Calculated properties

compound	symmetry	system	theory	remark	result
wurtzite ZnS with 16.7% Ca on the cation sublattice	-	stress-free, one quasi-random Zn40Ca8S48 cell, uniform polarization reversal through the layered hexagonal structure	r2SCAN+rVV10	not checked against measurements	polarization reversal barrier 238.6 meV per formula unit; ΔE between final and initial polarization states, E_final − E_initial, with dopants kept on their original sites 0.9 meV per formula unit; Ps along c (ΔP/2) 56.7 μC/cm2
a-In-Ga-O (cation ratio In:Ga = 2:1)	-	In atom (bonded to 6 O; 3.49 Å from the defect) at an O vacancy holding one H (charge +1; as H on metal; the missing O was bonded to 1 In and 2 Ga; nearest metals Ga at 1.8 Å, Ga at 2.0 Å, In at 2.6 Å, In at 3.3 Å and In at 3.3 Å)	DFT-r2SCAN	not checked against measurements; a learned potential made the glass; without the cell's charged background, about 0.2 eV higher per unit of positive charge; with the core hole its sign may differ	initial-state contribution to the In 1s binding energy shift from the average over In atoms in the defect-free film 0.07 eV; defect-induced initial-state shift in the In 1s binding energy of the same atom 0.18 eV
the aqueous cleavage of the Si-H bond of SiF3-H by HF2⁻ with NH4⁺	-	3 further explicit waters, etchant at 1 mol/L, its parts already together, associative path	LC-ωPBE-D3(BJ)/SMD//B3LYP-D4	this method missed its lab check; rough, as its top isn't a saddle	Gibbs free energy barrier at 25 °C (largest rise from the reactants or any preceding minimum) 33.1 kJ/mol; decadic logarithm of the Eyring–Polanyi rate per bond in s⁻¹ at 25 °C with the pre-formed etchant complex at 1 mol dm⁻³ 7.0
amorphous Ga-Zn oxide (Ga:Zn = 2:1)	-	O atom (of a hydroxyl; neighbours Ga at 1.85 Å (which has 4 O), Ga at 1.87 Å (4 O); H at 1.053 Å; 1.05 Å from the defect) at interstitial H (charge +1; as a hydroxyl; nearest metals Ga at 2.2 Å, Ga at 2.4 Å, Ga at 2.6 Å, Ga at 3.1 Å and Zn at 3.3 Å), 1 eV broadening, energy scale calibrated to ZnO's measured peak	LAK with a full core hole on r2SCAN geometries	such values missed their lab check; a learned potential made the glass	onset energy of the oxygen K-edge NEXAFS spectrum at the 0.25 Mb level 533.94 eV; O K-edge XAS centroid (528–548 eV) 539.91 eV; photon energy of the 1st of 2 absorption maxima at the oxygen K edge 536.6 eV; position of the 2nd of 2 oxygen K-edge absorption peaks 540.1 eV
MgZnO₂ (Pmc21) with 12.5% of the Mg sites occupied by Zr (2.6×10²¹ cm⁻³)	-	ordered alloy, periodic array of neutral dopants, at the undoped r2SCAN lattice, site symmetry m, no spin-orbit coupling	TASK on r2SCAN geometries	not checked against measurements; the host is distorted throughout the cell; another form is close in energy, and other methods may prefer it	theoretical average energy of the next-to-lowest dopant band within the band gap, referenced to the valence-band maximum 3.46 eV; theoretical E − EV at the bottom of the second-lowest in-gap impurity band 2.95 eV; theoretical top of the next-to-lowest impurity band within the gap, referenced to the VBM 3.63 eV; occupation of the second-lowest in-gap impurity band 100 %; on-site Zr contribution to the second-lowest impurity band in the forbidden gap 13 %; share of the second-lowest impurity band in the gap residing on Zr's neighboring atoms 17 %
polar Pca2₁ phase of ZrO₂ with 3.12 cat.% Ba and 6.25 cat.% Ta	-	stress-free, one quasi-random Zr29Ta2BaO64 cell, uniform polarization reversal with the polar and spacer layers swapping roles	r2SCAN+rVV10	-	V‡ per cation site 34.49 Å³; theoretical band gap (at the transition state) 4.29 eV
otherwise bare GaAs(110)	-	reaction C2H5* + H* → C2H6(g) (recombinative desorption) at two bonded surface atoms (Ga-C2H5 and As-H), 1.35 nm² cell	RPBE//r2SCAN+rVV10	r2SCAN+rVV10 missed its lab check on barriers; a higher saddle may lie on the way	reaction barrier 1.44 eV; Ea,rev (from adsorbed products) 2.02 eV
GaN	-	Mn–Ge defect pair (MnGa–GeGa), net spin 3 μB at charge +2 and 4 μB at charge +1	DD-r2SCAN	the pair isn't bound at some charges; such values missed their lab check	FWHM at 0 K of the luminescence from electron capture by a centre of charge +2 0.50 eV
nitrogen dangling bond with three Ga neighbours plus an added H atom, near the interface of a HfO₂ on GaN(0001) stack	-	1.2 Å into the GaN from interface 2, the N face, (000-1), of GaN against HfO2	DFT-HSE06	one site in one model; shallow levels aren't counted; a lower structure may be missing	equilibrium defect charge state across the full band gap of GaN 0.00 e
the reaction SiCl4* → SiCl3* + Cl* on Si-terminated IrSi(011) (axes b < a < c) precovered with 3.8 PF3 per nm²	-	1.57 nm² cell	rev-vdW-DF2	this method missed its lab check on clean surfaces' barriers	energy barrier for the surface reaction from the adsorbed initial state 1.47 eV; TS energy vs. gas-phase reactant 1.07 eV; TS energy shift, covered minus clean surface, gas-referenced 0.72 eV
the transition state for diffusion of F into the Mo/Si-terminated tetragonal MoSi2(110) surface	-	the most weakly bound atom of an adsorbed layer of 9.3 F atoms/nm² (5 per cell), with the others left on the surface, between its most stable site on the surface and that 2.15 to 4.3 Å deep	rev-vdW-DF2	the saddle leads to a state with another adatom moved	greatest distance moved by a host atom under the combined influence of the cell's F atoms 0.90 Å; host-lattice strain energy per cell due to all F atoms 2.90 eV
ordered Mg₀.₅Zn₀.₅O	Pmc2₁, #26	Au at the Mg position (AuMg), an ordered alloy	DD-RSH-CAM	-	r_min(Au–O), charge state q = 0 2.06 Å; Au dopant offset from the lattice site at q = 0 0.40 Å; r_min(Au–O), charge state q = -1 2.04 Å; Au dopant offset from the lattice site at q = -1 0.73 Å
cubic Y2O3	Ia-3	Ge on Y's site next to Ge on Y's site, charge -1, spin 1/2, on the Y site with 6 O at a mean 2.28 Å and the Y site with 6 O at a mean 2.28 Å, about C1 symmetry, nucleus: Ge with 3 O at 1.78 to 1.87 Å, part of the defect and with the most spin	PBEsol on HSE06 geometries	this charge is never the stable one; the isotropic part lacks core polarization	isotropic component of the germanium-73 hyperfine tensor -731 MHz; anisotropic ⁷³Ge hyperfine coupling constant b (A∥ = a + 2b) -15.8 MHz
zinc-blende InP	F-43m	Be on In's site next to O on P's site, charge 0, C3v symmetry, local vibrational mode: the highest of 8, 2-fold degenerate	RPBE at r2SCAN's lattice	-	vibrational wavenumber in the harmonic approximation using a cell with 64 sites and a single k point 582 cm-1
Cl loss from adsorbed CoCl₂ to give CoCl* and Cl* on the Co/Si termination of CoSi(100) after preadsorption of 15.4 H atoms nm⁻²	-	1.17 nm² cell	harmonic transition-state theory on optB88-vdW//rev-vdW-DF2	the same calculation in rev-vdW-DF2 missed its lab check on clean surfaces' barriers; the barrier may be too high, as the path starts above the reactants' lowest state	log10(k1/s⁻¹), forward step, T = 200 °C 3.7; log10(k1/s⁻¹), forward step, T = 300 °C 5.3; log10(k1/s⁻¹), forward step, T = 400 °C 6.5; log10(sr) at 300 °C, with sr the reactive sticking coefficient without blocking by the layer 0.0
AlN	-	vacancy–Ga defect pair (VAl–GaAl), charge 0, spin 3/2, about Cs symmetry, nucleus: Ga with 4 N at 1.92 to 1.95 Å, part of the defect, 3.75 Å from the atom with the most spin	DD-PBE0 on HSE06 geometries	the isotropic part lacks core polarization	⁶⁹Ga isotropic hyperfine coupling -26.4 MHz; axial hyperfine coupling constant b of ⁶⁹Ga (with A∥ = a + 2b) 1.06 MHz
elementary step Si₂H₆* → SiH₃SiH₂* + H* on the Rh(111) surface precovered by 2.5 Me-amd nm⁻²	-	1.57 nm² cell, Me-amd: N,N'-dimethylacetamidinate	optB88-vdW//rev-vdW-DF2	the same calculation in rev-vdW-DF2 missed its lab check on clean surfaces' barriers; the saddle has no imaginary mode on a rigid slab; the saddle is mainly another motion than the bond's breaking; further bonds break past the saddle	TS energy vs. gas-phase reactant -0.18 eV
Mn_4 on Ru(0001) with 1 ML of H in fcc hollows	-	lowest form found, unreacted with the surface	DFT-PBEsol	the same calculation in r2SCAN+rVV10 missed its lab check; a larger cell may hold a lower, longer shape; rests on an intact structure that is metastable against reacting with the surface	−E_form per atom of the adsorbed cluster, relative to isolated adatoms (positive = stable) 0.44 eV; single-atom removal energy, referenced to an isolated adatom on the surface 0.57 eV; cohesive energy per atom of the adsorbed cluster, including its bonding to the surface, vs. free atoms (positive = bound) 3.46 eV; energy required to break up into separate 2- and 2-atom clusters on the surface 0.97 eV
the gas-phase protolysis Pt(CH3)3Cp + HI → Pt(CH3)3I + CpH	-	-	ωB97M-V//ωB97X-D3(BJ)	this method missed its lab check on activation energies	enthalpy of activation at 298 K (singlet pathway, from separated reactants) 79.3 kJ/mol
cleavage of N(CH₃)₃* into CH₃N(CH₂)CH₃* and H* on Al/Cu-terminated η2-CuAl(001) (setting with b shortest and a longest)	-	-	r2SCAN+rVV10//rev-vdW-DF2	not checked against measurements	reaction energy E_rxn, non-interacting separate adsorbates 0.05 eV
CHCHC* dissociation to CHC* + CH* on Ni₂Al₃(101̄1)-Al	-	-	optB88-vdW//rev-vdW-DF2	not checked against measurements	reaction energy E_rxn, non-interacting separate adsorbates -0.36 eV
SnS₂	P3̄m1, #164	1T polytype, in tension along [2-1-10], other stresses relaxed	rev-vdW-DF2	not checked against measurements; in r2SCAN+rVV10 an instability sets in before the peak	engineering tensile strain at peak stress 27.5 %
W	Im3̄m, #229	ordered alloy formed by replacing 1 out of every 16 W atoms with Pb, neutral W15Pb cell of symmetry Pm-3m, in tension along [100], other stresses relaxed	DFT-r2SCAN	-	ΔV/V0 at 15% tensile strain 4.0 %; ΔV/V0 at 17.5% tensile strain 4.3 %; ΔV/V0 at 18.8% tensile strain 4.4 %; ΔV/V0 at 20% tensile strain 4.2 %
β-Ga₂O₃	C2/m, #12	Ti–Si defect pair (TiGa–SiGa), charge +1, spin 1/2, on the Ga site with 4 O at a mean 1.84 Å and the Ga site with 6 O at a mean 2.00 Å, about Cs symmetry, nucleus: Ga with 6 O at 1.93 to 2.08 Å, 3.07 Å from the atom with the most spin, mean of 2 alike	DFT-HSE06	the isotropic part lacks core polarization	smallest-magnitude principal value of the ⁶⁹Ga hyperfine tensor 121 MHz; middle principal value of A(⁶⁹Ga) by magnitude 122 MHz; gallium-69 hyperfine parameter along the principal axis of strongest coupling 126 MHz
hydroxylated (1̄11) face of monoclinic-phase ZrO₂ bearing 4.5 bridging OH groups per square nanometer	-	surface Zr atom (bonded to 6 O; 1.3 Å below the adsorbate-free surface's top heavy atom) beside the adsorbed product of the step O-H* + (O)2Zr(NMe2)2* → (O)3Zr(NMe2)* + HNMe2 (earlier: Zr(NMe2)4 binds at O-H and loses NMe2 as HNMe2, then the grafted group loses NMe2 as HNMe2 to another O-H), coverage 0.75 per nm²	HSE06 ΔSCF on r2SCAN+rVV10 geometries	its lab check passed, but had no case like this; the product may have lower forms; less sure, as electrons probably drifted into a level that the hole pulls down; less sure for a transition metal in a compound	EB(Zr 3d5/2) − EB(substrate Zr 3d5/2) 0.35 eV
transition state of the gas-phase protolysis Ni(EtCp)2 + CH3OH → Ni(CH3O)(EtCp) + EtCpH	-	triplet path; EtCpH: 1-ethylcyclopentadiene	ωB97X-D3(BJ)	-	length of the developing hydrogen–carbon bond 1.26 Å; Mayer bond order of the developing hydrogen–carbon bond 0.61
amorphous In-Ga-Zn-O (In:Ga:Zn = 10:1:1)	-	O atom (bonded to 4 In; 3.04 Å from the defect) at an O vacancy holding one H (charge +1; as H on metal; the missing O was bonded to 2 In and 1 Ga; nearest metals Ga at 2.0 Å, In at 2.3 Å, In at 2.7 Å, Zn at 3.7 Å and Ga at 3.8 Å)	DFT-r2SCAN	such values missed their lab check; a learned potential made the glass	¹⁷O quadrupole coupling C_Q (eQV_zz/h) -3.62 MHz; asymmetry ηQ of the quadrupole coupling tensor 0.54
Ge–O bond cleavage in Ge(OH)F₂-OSiH₃ (a cluster model of SiGe oxide) by aqueous HF₂⁻	-	3 further explicit waters, etchant at 1 mol/L, associative path	PBE0-D3(BJ)/SMD//B3LYP-D4	this method missed its lab check	ΔG(separated reactants → reactant complex) at 25 °C 14.7 kJ/mol; Gibbs energy change from the separated reactants to the first intermediate (adduct) at 25 °C -28.0 kJ/mol; Gibbs energy change from the separated reactants to transition state 2 (formation of the Ge–F bond accompanied by hydrogen transfer) at 25 °C -2.5 kJ/mol; Gibbs free energy change from the separated reactants to the second intermediate, an adduct, at 25 °C -29.8 kJ/mol; ΔG(separated reactants → adduct IM3) at 25 °C -36.8 kJ/mol; G(TS4) − G(separated reactants) for Ge-O cleavage at 25 °C -8.3 kJ/mol
O-site N with added H close to the a-HfO₂/a-InGaZn₄O₇ interface	-	2.7 Å into the amorphous InGaZn4O7 from interface 1	DFT-r2SCAN	one site in one model; the passivant doesn't stay bonded at the defect; its depth differs with its charge; this method missed its lab check	O-H bond length, charge state +5 1.021 Å; ν̃_harm(O-H), charge state +5 2646 cm-1; harmonic O-D stretching-mode wavenumber in the +5 charge state 1926 cm-1; anharmonic O–D stretching-mode wavenumber (q = +5) 1613 cm-1
ML MoS₂:Cl (Cl in place of S, 2.9 per nm²)	-	recoil ejection of Mo from the surface, kick along the outward normal to the Mo atom, which has 4 Mo-S and 2 Mo-Cl bonds to the surface and lies 1.90 Å below the highest atom, 1.40 nm² cell at 0 K, one trajectory after a recoil of 12.14 eV, the departing fragment being the kicked atoms with any ligands that hung on them, less any that have broken away	r2SCAN molecular dynamics	-	vertical rise of the escaping fragment at 140.9 fs 3.52 Å; vertical rise of the escaping fragment at 174.57 fs 4.06 Å; vertical rise of the escaping fragment at 211.35 fs 4.52 Å; vertical rise of the escaping fragment at 307.38 fs 5.03 Å; vertical rise of the escaping fragment at 369.62 fs 5.54 Å; vertical rise of the escaping fragment at 407.02 fs 6.03 Å
amorphous In-Ga-Zn-O (In:Ga:Zn = 2:1:1)	-	O atom (bonded to 3 In and 1 Zn; 2.86 Å from the defect) at an O vacancy with one H 2.9 Å away (charge -1; as H on metal; the missing O was bonded to 2 In, 1 Ga and 1 Zn; the metals nearest to the vacant site are Ga at 1.6 Å, In at 1.9 Å, Zn at 2.3 Å, In at 2.3 Å and Zn at 3.0 Å)	DFT-r2SCAN	not checked against measurements; a learned potential made the glass; it may ionize in a larger cell; metals trap two of the electrons, and in HSE06 such forms are almost never as stable as charge +1; without the cell's charged background, about 0.2 eV higher per unit of positive charge; with the core hole its sign may differ	initial-state contribution to the O 1s binding energy shift from the average over O atoms in the defect-free film 0.03 eV; defect-induced initial-state shift in the O 1s binding energy of the same atom -0.28 eV
V_O close to an interface of Si(001)/SiO₂/Al-doped HfO₂	-	0.8 Å into the amorphous SiO2 from interface 2, the first interface of SiO2 with HfO2, total charge +1, reaction: among the atoms of Si-H-Si, a step that breaks Si-H, O-Si and Hf-O and forms Si-Si, O-Hf, O-Hf, O-H, O-Hf and O-Al	HISS	one path at one site in one model; a more direct path may be much lower; an end point may not be fully relaxed; may include a change elsewhere in the stack; the products have a lower arrangement; not checked against measurements	Ea,rev 1.64 eV